Calculated properties

According to rev-vdW-DF2, TaI5* → TaI4* + I* on Si-terminated TaSi2(10-12) with 6.5 I nm⁻² preadsorbed (simulation cell of 1.53 nm² in the surface plane) (remark: the surface itself rearranges; the search may have missed a lower arrangement of the layer; the barrier may be too low, as DFT didn't follow the whole path) has a d(Ta–I) at the transition state for the bond being cleaved of 4.49 Å, a TS imaginary mode frequency with a frozen slab (absolute value) of 27 cm⁻¹, a q_Bader(ads) at the TS of -0.03 e and a zero-point energy contribution to the forward activation barrier of -0.01 eV.
At the rev-vdW-DF2 level, the reaction TaI5* + Al* → TaI4* + AlI* on Al-terminated Al3Ta(110) precovered with 17.2 Al per nm² (1.4 nm² cell) (remark: close to its periodic image, so may depend on the cell's size; the barrier may be too low, as DFT didn't follow the whole path; DFT didn't follow the whole path) shows a d(Ta–I) at the transition state for the bond being cleaved of 2.81 Å, a dTS(I-Al), forming bond of 3.68 Å, a TS imaginary mode frequency with a frozen slab (absolute value) of 13 cm⁻¹, a q_Bader(ads) at the TS of -1.45 e and a zero-point energy contribution to the forward activation barrier of -0.01 eV.